Computed values

Crystal	Space group	System	Functional	Remark	Result
bare cubic TaN(100), distorted	-	C atom (bonded to 3 H and Al, and to Ta of the surface) of intact adsorbed AlMe2(OiPr), coverage 0.65 per nm²	RPBE ΔSCF on r²SCAN+rVV10 geometries	not checked against measurements; the thin slab distorts; the surface is metastable, as it has a lower form; the slab is probably too thin, so it may be 0.4 eV off	core-level C 1s binding-energy shift (relative to C bonded to 3 H and Al in gaseous AlMe2(OiPr), 1.95 Å from its heavy neighbour, after adding the adsorbate-free surface's work function) -1.78 eV
amorphous phase of In-Ga-Zn-O with 10:1:1 cation stoichiometry	-	O atom (bonded to 4 In; 2.88 Å from the defect) at an O vacancy holding two H (charge +2; as one H on metal and a hydroxyl; the missing O was bonded to 2 In and 1 Ga; nearest metals Ga at 1.8 Å, In at 2.0 Å, In at 2.3 Å, In at 3.2 Å and In at 3.5 Å)	HSE06 on r²SCAN geometries	such values missed their lab check; a learned potential made the glass; the sign means little, as η is near 1	C_Q(¹⁷O) 2.38 MHz
SiH₄* → SiH₃* + H* on Ni-precovered, Si-terminated NiSi₂(111) (15.6 Ni/nm²)	-	surface cell area 1.15 nm²	harmonic transition-state theory on r²SCAN+rVV10//rev-vdW-DF2	the same calculation in rev-vdW-DF2 missed its lab check on clean surfaces' barriers	log10 kf(200 °C) in s⁻¹ 10.6; log10 kf(300 °C) in s⁻¹ 10.9; log10 kf(400 °C) in s⁻¹ 11.2; log10 of the reverse rate constant in s⁻¹ at 300 °C, per site at unit coverages 9.8; log10 of the fraction of gas-phase collisions with the surface that lead to reaction at 300 °C 0.0
clean Rh(111) surface	-	O atom (in CH2O; bonded to C, and to 2 Rh of the surface) of the adsorbed product of the step OMe* → H2C=O* + H* (earlier: OMe is adsorbed alone), at a coverage of 1.01/nm²	r²SCAN+rVV10	the product may have lower forms	bond distance R(O–C) 1.38 Å; length of the O-Rh bond to the substrate 2.14 Å; height above the topmost non-hydrogen atom of the adsorbate-free surface 1.7 Å
polar orthorhombic (Pca21) ZrO2 with N on 1.56% of the anion sites and H on 1.56% of the anion sites	-	stress-free, Zr32O62NH cell, single domain, axis 1 the long one and 3 along the polarization as counted from fluorite	DFT-PBEsol	not checked against measurements	33 component of the piezoelectric strain tensor d -2.0 pm/V; 31 component of the piezoelectric strain tensor d -2.0 pm/V; 32 component of the piezoelectric strain tensor d -3.1 pm/V; 15 component of the piezoelectric strain tensor d -2.9 pm/V; 24 component of the piezoelectric strain tensor d 9.1 pm/V; d33,f (clamped film, along c) -3.71 pm/V
extra thallium atom in fluorosilicate glass (SiOF) with F content of 7%	-	net charge +1, Fermi energy at midgap, cell average over ground-state sites	HSE06 on r²SCAN geometries	not checked against measurements; the glass is a bond-switching model	dissolution energy with respect to a free Tl atom -2.34 eV
fluorinated monoclinic ZrO2(-111), with 18.0 F per nm²	-	recoil ejection of ZrF from the surface, kick along the outward normal to the group ZrF as a whole with ligands that it shared with its neighbours, which has 3 Zr-O, 3 Zr-F and 1 F-Zr bonds to the surface and whose Zr lies 2.30 Å below the highest atom, 1.33 nm² cell at 0 K, one trajectory after a recoil of 17.5 eV, the departing fragment being the kicked atoms with any ligands that hung on them, less any that have broken away	r²SCAN molecular dynamics	may be off, as the trajectory didn't conserve energy well	rise of the leaving fragment at t = 94.34 fs 3.50 Å; rise of the leaving fragment at t = 121.93 fs 4.02 Å; rise of the leaving fragment at t = 156.41 fs 4.52 Å; rise of the leaving fragment at t = 216.1 fs 5.00 Å; rise of the leaving fragment at t = 278.72 fs 5.51 Å; rise of the leaving fragment at t = 326.72 fs 6.03 Å
transition state in the aqueous oxidation of the Ge-Ge bond of GeH2(GeH3)-GeH3 (a cluster model of germanium) by HO2⁻	-	no further explicit waters, etchant at 1 mol/L, one-step oxidation; at this point: 2 Ge-O bonds form, Ge-Ge breaks and O-O breaks	ωB97M-V/SMD//B3LYP-D4	-	Ge(central)–Ge(leaving) Wiberg index 0.58; IAO charge on the central Ge atom 0.02 e; charge of the departing Ge atom in the intrinsic atomic orbital basis 0.55 e; Ge-O Wiberg bond order (forming bond) 0.21
amorphous phase of In-Ga-Zn-O with 1:4:1 cation stoichiometry	-	O atom (bonded to 1 In and 2 Ga; 3.99 Å from the defect) at interstitial H (charge +1; as a hydroxyl; nearest metals Ga at 2.3 Å, Zn at 2.4 Å, Zn at 2.4 Å, Ga at 2.7 Å and Ga at 3.0 Å)	DFT (r2SCAN)	not checked against measurements; a learned potential made the glass; without the cell's charged background, about 0.2 eV higher per unit of positive charge; with the core hole its sign may differ	initial-state ΔBE(O 1s) vs. the O mean in the defect-free film -0.23 eV; O 1s binding energy shift in the initial-state approximation, relative to the same atom without the defect 0.13 eV
gas-phase dissociative ionization e⁻ + HfF(NMe2)3 → HfF(NMe2)2 + NMe2⁺ (rearranged) + 2 e⁻	-	-	r²SCAN-D4//ωB97X-D3(BJ)	not checked against measurements	thermochemical onset at 0 K 9.82 eV
Hf(cyclo[CCHCHCHCH])(NH) adsorbed on Hf/N-terminated HfN(100)	-	-	rev-vdW-DF2	-	net charge of the adsorbed species by Bader analysis -0.84 e; ΔΦ_ads at an area of 1.03 nm² per adsorbate 0.70 eV; highest harmonic wavenumber of the adsorbate 3442 cm-1
P42/nmc tetragonal Hf₀.₇₅Zr₀.₂₅O₂, Sr on 3.12% of cation sites, compensating O vacancies on 1.56% of O sites	-	fully relaxed, single Hf₂₃Zr₈SrO₆₃ SQS	HSE06 on r²SCAN+rVV10 geometries	the same calculation in r2SCAN+rVV10 missed its lab check; the tetragonal cell is distorted, and is tetragonal only on average	energy relative to the polar o-phase (Pca2_1) 33.6 meV per formula unit
HfO₂ (hafnium oxide)	Pca2₁	(Si_Hf + Mg_Hf) complex, charge -3, C1 symmetry, local vibrational mode: the 2nd highest of 2, mainly a stretch of O-Si	RPBE at r²SCAN's lattice	its lab check passed, but had no case like this; may lie within the host's longitudinal optical band	harmonic frequency 776 cm-1
6-layer WS₂ stacked as AbA BcB CaC AbA CaC AbA (anion sites upper case, cation sites lower case)	-	site letters run upward through the stack, cations lowercase and anions uppercase	rev-vdW-DF2	not checked against measurements	lattice constant set equal to that of the freestanding monolayer 3.170 Å; potential step ΔV (upper minus lower vacuum) -183.1 mV; out-of-plane polarization P_2D (positive upward) -1.621 pC/m
silyl-transfer reaction MoO₂I₂ + SiH₂Cl₂ → MoO₂(SiHCl₂)I + HI in the gas phase	-	-	transition-state theory with Eckart tunneling on PBE0-D3(BJ)//ωB97X-D3(BJ)	not checked against measurements	common logarithm of the high-pressure limiting rate coefficient in cm³ molecule⁻¹ s⁻¹ at 100 °C -35.0; common logarithm of the high-pressure limiting rate coefficient in cm³ molecule⁻¹ s⁻¹ at 200 °C -30.7; common logarithm of the high-pressure limiting rate coefficient in cm³ molecule⁻¹ s⁻¹ at 300 °C -27.9; common logarithm of the high-pressure limiting rate coefficient in cm³ molecule⁻¹ s⁻¹ at 400 °C -25.9
layer of O atoms on the Al/Cu-terminated (001) facet of η2-CuAl (lattice axes ordered b < c < a)	-	surface cell area 1.23 nm²	rev-vdW-DF2	lies above a mixture of thinner and denser layers in rev-vdW-DF2	electron work function at a surface coverage of 2.4 nm⁻² 4.65 eV; Δq_Bader per adsorbate (mean, negative for electron gain) at 2.4 nm⁻² -1.61 e
clean Ti(0001) surface	-	Si atom (in C5H14NSi; bonded to N and 3 C) of reacted SiMe3(NMe2) (split into C5H14NSi (on Ti) and H (on Ti)), at a coverage of 0.84/nm²	r²SCAN ΔSCF on r²SCAN+rVV10 geometries	not checked against measurements; other products may be lower	core-level Si 2p3/2 binding-energy shift (relative to Si bonded to N and 3 C in gaseous SiMe3(NMe2), after adding the adsorbate-free surface's work function) 0.07 eV; initial-state part of the Si 2p3/2 shift (relative to Si bonded to N and 3 C in gaseous SiMe3(NMe2), after adding the adsorbate-free surface's work function) 1.91 eV; final-state (screening) part of the Si 2p3/2 shift (relative to Si bonded to N and 3 C in gaseous SiMe3(NMe2), after adding the adsorbate-free surface's work function) -1.84 eV
an O vacancy with added S near the interface of amorphous HfO2 on amorphous InGaZnO4	-	5.7 Å into the amorphous HfO2 from interface 1	TASK	one site in one model; shallow levels aren't counted; the passivant doesn't stay bonded at the defect; includes a wider rearrangement of the stack; a more oxidized form may be more stable	equilibrium trap charge state with EF at Ev of a-InGaZnO₄ 6 e; equilibrium defect charge in the n-type limit, EF = EC of amorphous InGaZnO₄ 0.00 e
amorphous In-Ga-Zn oxide (In:Ga:Zn = 3:1:2)	-	Zn atom (bonded to 6 O; to 5 O without the defect; 3.75 Å from the defect) at interstitial H (charge -1; as a hydroxyl; nearest metals Ga at 2.3 Å, In at 2.6 Å, In at 2.8 Å, In at 2.8 Å and Ga at 3.0 Å)	DFT (r2SCAN)	not checked against measurements; a learned potential made the glass; it may ionize in a larger cell; metals trap two of the electrons, and in HSE06 such forms are almost never as stable as charge +1; without the cell's charged background, about 0.2 eV higher per unit of positive charge; with the core hole its sign may differ	initial-state ΔBE(Zn 1s) vs. the Zn mean in the defect-free film -0.14 eV; Zn 1s binding energy shift in the initial-state approximation, relative to the same atom without the defect 0.02 eV
clean (001)-oriented C54 TiSi₂ surface	-	C atom (bonded to H, 2 C and Zr; one of 5 alike) of intact adsorbed ZrCp(NMe2)3, at a coverage of 0.64/nm²	r²SCAN on r²SCAN+rVV10 geometries	the thin slab distorts; the surface is metastable, as it has a lower form; at best metastable, as a reacted form is lower; a charge-transfer final state, so the main line may lie higher	final-state Bader charge of C, including the core-hole charge -1.30 e; ΔN_Bader of the adsorbate (core-hole state minus ground state, overestimates charge transfer) 0.78
adsorbed V monomer on clean NiSi(010) (Miller indices referred to the Pnma cell with shortest edge b)	-	-	r²SCAN+rVV10	this method missed its lab check on barriers; the adatom is metastable, as it's lower once it enters or rearranges the surface; probably depends on the cell's size; functionals disagree on its spin; the thin slab distorts; the surface is metastable, as it has a lower form	activation energy for adatom hopping along the easiest direction 1.354 eV; adatom migration barrier for hopping in the second most favorable direction 1.881 eV
Al(C₂H₅)Cl* → AlCl* + C₂H₅* on Al/Ru-terminated RuAl(110)	-	-	rev-vdW-DF2	an earlier saddle may be higher	breaking Al-C bond distance at the TS 3.21 Å; magnitude of the TS imaginary frequency with the slab atoms held fixed 166 cm-1; q_Bader(ads) at the TS 0.49 e; ZPVE correction to the forward barrier height -0.03 eV
C	Fd-3m	interstitial Cu, neutral, 1 unpaired electron	r²SCAN + T-matrix and Boltzmann transport	this method missed its lab check; leaves out scattering by the defect's spin or reorientation; rough, as its electronic state depends on the k-points; rough, as an atom is too loosely held to be harmonic; the force constants are rough	kL (300 K, defect conc. 1e17 cm⁻³) 2310 W/m·K; lattice thermal conductivity at 300 K for a defect concentration of 1 × 10¹⁸ cm⁻³ 2100 W/m·K; phonon thermal conductivity at 300 K and a defect density of 1 × 10¹⁹ cm⁻³ 1270 W/m·K; κ_latt(300 K) at a defect concentration of 1×10²⁰ cm⁻³ 408 W/m·K
CF₂ on AlN(101̄0) with each top-layer Al capped by one F and each top-layer N by one H	-	coverage 1.08 per nm², reacted: CF3 (with F from the surface, on Al)	rev-vdW-DF2//r²SCAN+rVV10	not checked against measurements; other products may be lower	adsorption energy with surface reaction, referenced to the gas-phase molecule (exothermic negative) -0.41 eV
reaction Si3H8* → SiH3SiH2SiH2* + H* on Si-terminated PtSi(011) (axes b < a < c) precovered with 3.8 CH3 per nm²	-	surface cell area 1.58 nm²	rev-vdW-DF2	-	breaking Si-H bond distance at the TS 1.71 Å; magnitude of the TS imaginary frequency with the slab atoms held fixed 265 cm-1; q_Bader(ads) at the TS -0.28 e; ZPVE correction to the forward barrier height -0.05 eV
bare α-quartz SiO₂(0001) closed by siloxane bridges	-	etch step (*O)SiF3 + H2O(g) → *OH + SiF3(OH)(g) (H2O breaking the last Si-O back bond; once the site has reacted with 3 HF), 1.44 nm² surface cell	rev-vdW-DF2//r²SCAN+rVV10	r2SCAN+rVV10 missed its lab check on barriers	reaction barrier measured from the adsorbed initial state 1.26 eV; TS energy relative to isolated reactants 0.67 eV; backward barrier from the surface-bound products 1.16 eV
HfZrO₄ (hafnium zirconium oxide)	Pc	(Sc_Hf + F_O) complex, polar orthorhombic phase, Hf and Zr in alternate (001) planes, charge +1, spin 1/2, on the O site with 2 Hf and 1 Zr at a mean 2.11 Å, about C1 symmetry, nucleus: O with 2 Zr at 2.06 to 2.15 Å and 1 Hf at 2.13 Å, 2.68 Å from the atom with the most spin	r²SCAN on HSE06 geometries	a lower, rearranged state exists	electric quadrupole interaction constant eQV_zz/h of O-17 0.81 MHz; spin density integrated over the atom's Voronoi cell 0.054 electrons
face-centered cubic Au	-	migration of the Re_Au–V_Au pair, path: the lowest for long-range travel	RPBE	the same calculation in PBEsol missed its lab check	lowest principal value of the migration dipole tensor, P_saddle − ⟨P_ground⟩ with the ground state averaged over its orientations (positive when it dilates the lattice) 1.7 eV; intermediate principal value of the saddle-point elastic dipole tensor relative to the orientation-averaged ground state (positive = expansive) 2.9 eV; maximum eigenvalue of the elastic dipole difference P_saddle − ⟨Pgs⟩, with ⟨ ⟩ the average over orientations (positive = expansive) 8.5 eV
bare Cu(111)	-	C atom (bonded to 3 H and N; one of 4 alike) of intact adsorbed Mo(NtBu)2(NMe2)2, coverage 0.67 per nm²	r²SCAN+rVV10	-	shortest C–H bond length 1.09 Å; maximum C–H bond length 1.10 Å; bond distance R(C–N) 1.47 Å; height above the topmost non-hydrogen atom of the adsorbate-free surface 2.8 Å
interstitial oxygen near the 4H-SiC(112̄0)/SiO₂ interface	-	bonded to 1 C + 2 Si at q = +2 and to 4 Si at q = -2, 4H-SiC, 7.4 Å from interface 2	TASK	one site in one model; its depth differs with its charge; the same calculation in HSE06 missed its lab check	Et − Ev (0/-2), 4H-SiC 2.18 eV
4H-SiC	P6₃mc	(Sc_Si + P_Si) complex, 4H polytype, charge +1, spin 1/2, on the quasi-cubic site of Si and the quasi-cubic site of Si, about C1 symmetry, nucleus: Si with 4 C at 1.86 to 1.88 Å, 1.86 Å from the atom with the most spin	DD-PBE0 on HSE06 geometries	-	spin density integrated over the atom's Voronoi cell 0.001 electrons
wurtzite ZnO co-doped with Na (8.33% of cation sites) and Al (8.33% of cation sites)	-	fully relaxed, one Zn₄₀Na₄Al₄O₄₈ SQS, uniform switching through the layered hexagonal (P6_3/mmc) structure	DFT (r2SCAN)	the same calculation in r2SCAN+rVV10 missed its lab check; real films switch at far lower fields	Ec (intrinsic, max. path slope, forward) 16.5 MV/cm; ideal coercive field from the steepest point of the switching energy profile, backward 16.8 MV/cm